Compound	Case	Method	Electron affinity [eV]
(11-20)-oriented wurtzite Si₀.₅Ge₀.₅ surface	9.9 Å film, hydrogen-capped	PBE	3.3